{"compound": "Ti-substituted In₂O₃ (Ia-3, 3.12% of In atoms replaced, dopant density 9.5×10²⁰ cm⁻³)", "system": "periodic supercell, dopant charge state q = 0, site next to 6 O, undoped r2SCAN cell parameters, site point group 2, SOC not included", "method": "HSE06 on r²SCAN geometries", "remark": "not checked against measurements", "theoretical E_C − E_V of the undoped host [eV]": 2.587}
{"compound": "In₂O₃ (Ia-3) doped on In sites at an atomic ratio Ta/(Ta + In) = 6.25% (1.9×10²¹ cm⁻³)", "system": "periodic supercell, dopant charge state q = 0, site next to 6 O, undoped r2SCAN cell parameters, site point group 2, SOC not included", "method": "HSE06 on r²SCAN geometries", "remark": "not checked against measurements", "theoretical E_C − E_V of the undoped host [eV]": 2.587}
{"compound": "InGaZnO₄ in the R3m structure with 25% Al occupancy of the Zn positions (dopant density 3.1×10²¹ cm⁻³)", "system": "gallium and zinc occupying different crystal layers, neutral dopant superlattice, r2SCAN cell parameters of the undoped host, SOC excluded", "method": "r²SCAN", "remark": "not checked against measurements", "theoretical E_C − E_V of the undoped host [eV]": 1.748}
{"compound": "2H-MoSe2 (P63/mmc) with Nb on 4.17% of the Mo sites (6.7×10²⁰ cm⁻³)", "system": "bulk layered crystal, periodic array of neutral dopants, at the undoped r2SCAN+rVV10 lattice, no spin-orbit coupling", "method": "r²SCAN on r²SCAN+rVV10 geometries", "remark": "not checked against measurements", "theoretical E_C − E_V of the undoped host [eV]": 0.998}
{"compound": "N-doped 4H-SiC (P6₃mc, 1.0×10²¹ cm⁻³, 2.08% of Si sites substituted)", "system": "uncharged dopants in a regular array, each on a hexagonal site next to 4 carbon atoms, r2SCAN lattice as before doping, 3m symmetry at the dopant, SOC ignored", "method": "HSE06 on r²SCAN geometries", "remark": "not checked against measurements", "theoretical E_C − E_V of the undoped host [eV]": 3.136}
{"compound": "cubic SiC (3C, F-43m) with 6.25% of the carbon atoms replaced by arsenic (3.0×10²¹ cm⁻³)", "system": "neutral dopants on a regular lattice, r2SCAN cell of the dopant-free crystal, SOC off", "method": "TASK on r²SCAN geometries", "remark": "not checked against measurements", "theoretical E_C − E_V of the undoped host [eV]": 1.990}
{"compound": "cubic SiC (3C, F-43m) with 6.25% of the carbon atoms replaced by boron (3.0×10²¹ cm⁻³)", "system": "neutral dopants on a regular lattice, r2SCAN cell of the dopant-free crystal, SOC off", "method": "TASK on r²SCAN geometries", "remark": "not checked against measurements", "theoretical E_C − E_V of the undoped host [eV]": 1.990}
{"compound": "bulk SiGe (F-43m) in which 0.926% of the silicon sites are occupied by boron (impurity density 2.2×10²⁰ cm⁻³)", "system": "periodically doped ordered alloy, neutral impurities, r2SCAN cell parameters from before doping, excluding SOC", "method": "TASK on r²SCAN geometries", "remark": "not checked against measurements", "theoretical E_C − E_V of the undoped host [eV]": 1.105}
{"compound": "cubic SiC (3C, F-43m) with 3.12% of the silicon atoms replaced by nitrogen (1.5×10²¹ cm⁻³)", "system": "regular array of uncharged dopant atoms, r2SCAN-optimized cell of the undoped host, site point group 3m, spin-orbit effects omitted", "method": "LAK on r²SCAN geometries", "remark": "not checked against measurements", "theoretical E_C − E_V of the undoped host [eV]": 2.134, "theoretical gap between occupied and unoccupied bands of the doped supercell at the sampled k-points [eV]": 0.795}
{"compound": "Bi-doped SnO₂ (P42/mnm, 4.17% of Sn sites substituted, 1.1×10²¹ cm⁻³)", "system": "neutral dopants on a regular lattice, r2SCAN cell of the dopant-free crystal, SOC off", "method": "HSE06 on r²SCAN geometries", "remark": "not checked against measurements", "theoretical E_C − E_V of the undoped host [eV]": 2.828, "theoretical gap between occupied and unoccupied bands of the doped supercell at the sampled k-points [eV]": 0.400}
{"compound": "InGaZnO₄ in the R3m structure with 11.1% Lu occupancy of the In positions (dopant density 1.4×10²¹ cm⁻³)", "system": "gallium and zinc occupying different crystal layers, neutral dopant superlattice, r2SCAN cell parameters of the undoped host, SOC excluded", "method": "TASK on r²SCAN geometries", "remark": "not checked against measurements", "theoretical E_C − E_V of the undoped host [eV]": 2.672, "theoretical gap between occupied and unoccupied bands of the doped supercell at the sampled k-points [eV]": 2.802}
{"compound": "In2O3 (Ia-3) with Si on 6.25% of the In sites (1.9×10²¹ cm⁻³)", "system": "periodic array of neutral dopants, site beside 6 O, at the undoped r2SCAN lattice, site symmetry -3, no spin-orbit coupling", "method": "r²SCAN", "remark": "not checked against measurements", "theoretical E_C − E_V of the undoped host [eV]": 1.647}
{"compound": "Mo-doped β-Ga₂O₃ (C2/m, 8.33% of Ga sites substituted, 3.2×10²¹ cm⁻³)", "system": "neutral impurity under periodic boundary conditions, site surrounded by 6 O, cell held at the undoped r2SCAN lattice, without spin-orbit coupling", "method": "TASK on r²SCAN geometries", "remark": "not checked against measurements", "theoretical E_C − E_V of the undoped host [eV]": 4.060}
{"compound": "Ta-doped β-Ga₂O₃ (C2/m, 8.33% of Ga sites substituted, 3.2×10²¹ cm⁻³)", "system": "neutral impurity under periodic boundary conditions, site surrounded by 6 O, cell held at the undoped r2SCAN lattice, without spin-orbit coupling", "method": "HSE06 on r²SCAN geometries", "remark": "not checked against measurements", "theoretical E_C − E_V of the undoped host [eV]": 4.151}
{"compound": "Sb-doped 4H-SiC (P6₃mc, 3.0×10²¹ cm⁻³, 6.25% of Si sites substituted)", "system": "charge-neutral periodic doping, quasicubic site bonded to 4 carbon atoms, cell fixed to the undoped r2SCAN lattice, dopant site symmetry 3m, no spin-orbit interaction", "method": "TASK on r²SCAN geometries", "remark": "not checked against measurements", "theoretical E_C − E_V of the undoped host [eV]": 2.955}
{"compound": "Al-doped Si (Fd-3m, 9.2×10²⁰ cm⁻³, 1.85 at.% substitutional Al)", "system": "neutral dopants on a regular lattice, r2SCAN cell of the dopant-free crystal, SOC off", "method": "r²SCAN", "remark": "not checked against measurements", "theoretical E_C − E_V of the undoped host [eV]": 0.779}
{"compound": "2H-MoSe2 (P63/mmc) with Cl on 6.25% of the Se sites (2.0×10²¹ cm⁻³)", "system": "bulk layered crystal, periodic array of neutral dopants, at the undoped r2SCAN+rVV10 lattice, no spin-orbit coupling", "method": "HSE06 on r²SCAN+rVV10 geometries", "remark": "not checked against measurements", "theoretical E_C − E_V of the undoped host [eV]": 1.388}
{"compound": "1.5×10²¹ cm⁻³ Te-doped Si₃Ge (P-4m2 host, Ge-site dopant fraction 12.5%)", "system": "periodically doped ordered alloy, neutral impurities, r2SCAN cell parameters from before doping, excluding SOC", "method": "TASK on r²SCAN geometries", "remark": "not checked against measurements", "theoretical E_C − E_V of the undoped host [eV]": 0.756}
{"compound": "N-substituted Si₃Ge (P-4m2, 2.08% of Si atoms replaced, dopant density 7.5×10²⁰ cm⁻³)", "system": "ordered alloy, periodic array of neutral dopants, site beside 4 Si, at the undoped r2SCAN lattice, site symmetry m, no spin-orbit coupling", "method": "r²SCAN", "remark": "not checked against measurements", "theoretical E_C − E_V of the undoped host [eV]": 0.553}
{"compound": "bulk GaAs (F-43m) in which 3.12% of the arsenic sites are occupied by oxygen (impurity density 6.9×10²⁰ cm⁻³)", "system": "neutral dopants on a regular lattice, r2SCAN cell of the dopant-free crystal, SOC off", "method": "r²SCAN", "remark": "not checked against measurements", "theoretical E_C − E_V of the undoped host [eV]": 0.926}
{"compound": "Zr-doped β-Ga₂O₃ (C2/m, 8.33% of Ga sites substituted, 3.2×10²¹ cm⁻³)", "system": "neutral impurity under periodic boundary conditions, site surrounded by 6 O, cell held at the undoped r2SCAN lattice, without spin-orbit coupling", "method": "HSE06 on r²SCAN geometries", "remark": "not checked against measurements", "theoretical E_C − E_V of the undoped host [eV]": 4.151}
{"compound": "ZnO:Sb (P63mc, [Sb] = 1.2×10²¹ cm⁻³, 2.78% of Zn sites)", "system": "regular array of uncharged dopant atoms, r2SCAN-optimized cell of the undoped host, site point group 3m, spin-orbit effects omitted", "method": "HSE06 on r²SCAN geometries", "remark": "not checked against measurements", "theoretical E_C − E_V of the undoped host [eV]": 2.514}
{"compound": "As-doped 4H-SiC (P6₃mc, 1.3×10²¹ cm⁻³, 2.78% of C sites substituted)", "system": "uncharged dopants in a regular array, each on a hexagonal site next to 4 silicon atoms, r2SCAN lattice as before doping, 3m symmetry at the dopant, SOC ignored", "method": "HSE06 on r²SCAN geometries", "remark": "not checked against measurements", "theoretical E_C − E_V of the undoped host [eV]": 3.137}
{"compound": "P-doped 2H-WS₂ (P63/mmc) with 2.08% of S sites substituted (7.7×10²⁰ cm⁻³)", "system": "layered bulk, periodic dopants (q = 0), undoped r2SCAN+rVV10 cell, w/o SOC", "method": "LAK on r²SCAN+rVV10 geometries", "remark": "not checked against measurements", "theoretical E_C − E_V of the undoped host [eV]": 1.193}
{"compound": "Nb-doped 2H-WS₂ (P63/mmc) with 4.17% of W sites substituted (7.7×10²⁰ cm⁻³)", "system": "layered bulk, periodic dopants (q = 0), undoped r2SCAN+rVV10 cell, w/o SOC", "method": "TASK on r²SCAN+rVV10 geometries", "remark": "not checked against measurements", "theoretical E_C − E_V of the undoped host [eV]": 1.374}
{"compound": "InGaZnO₄ in the R3m structure with 11.1% Zr occupancy of the Ga positions (dopant density 1.4×10²¹ cm⁻³)", "system": "gallium and zinc occupying different crystal layers, neutral dopant superlattice, r2SCAN cell parameters of the undoped host, SOC excluded", "method": "TASK on r²SCAN geometries", "remark": "not checked against measurements", "theoretical E_C − E_V of the undoped host [eV]": 2.672}
{"compound": "bulk InAs (F-43m) in which 1.56% of the indium sites are occupied by magnesium (impurity density 2.8×10²⁰ cm⁻³)", "system": "periodically arranged neutral impurities, cell dimensions from r2SCAN+rVV10 for the undoped crystal, no spin-orbit interaction", "method": "r²SCAN", "remark": "not checked against measurements", "theoretical E_C − E_V of the undoped host [eV]": 0.128}
{"compound": "cubic SiC (3C, F-43m) with 6.25% of the carbon atoms replaced by gallium (3.0×10²¹ cm⁻³)", "system": "neutral dopants on a regular lattice, r2SCAN cell of the dopant-free crystal, SOC off", "method": "HSE06 on r²SCAN geometries", "remark": "not checked against measurements", "theoretical E_C − E_V of the undoped host [eV]": 2.223}
{"compound": "Te-doped Ge (Fd-3m, 2.0×10²⁰ cm⁻³, 0.463 at.% substitutional Te)", "system": "periodic neutral impurities, r2SCAN lattice of the undoped host, spin-orbit coupling neglected, conduction band minimum taken at the L point", "method": "r²SCAN", "remark": "not checked against measurements; the band edge that is followed isn't the host's outermost in this method", "theoretical E_C − E_V of the undoped host [eV]": 0.448}
{"compound": "cubic SiC (3C, F-43m) with 6.25% of the silicon atoms replaced by nitrogen (3.0×10²¹ cm⁻³)", "system": "regular array of uncharged dopant atoms, r2SCAN-optimized cell of the undoped host, site point group 3m, spin-orbit effects omitted", "method": "LAK on r²SCAN geometries", "remark": "not checked against measurements", "theoretical E_C − E_V of the undoped host [eV]": 2.134, "theoretical gap between occupied and unoccupied bands of the doped supercell at the sampled k-points [eV]": 0.653}
{"compound": "Bi-doped Si (Fd-3m, 2.3×10²⁰ cm⁻³, 0.463 at.% substitutional Bi)", "system": "neutral dopants on a regular lattice, r2SCAN cell of the dopant-free crystal, SOC off", "method": "TASK on r²SCAN geometries", "remark": "not checked against measurements", "theoretical E_C − E_V of the undoped host [eV]": 1.024}
{"compound": "Te-doped 4H-SiC (P6₃mc, 3.0×10²¹ cm⁻³, 6.25% of C sites substituted)", "system": "uncharged dopants in a regular array, each on a hexagonal site next to 4 silicon atoms, r2SCAN lattice as before doping, 3m symmetry at the dopant, SOC ignored", "method": "LAK on r²SCAN geometries", "remark": "not checked against measurements", "theoretical E_C − E_V of the undoped host [eV]": 3.008}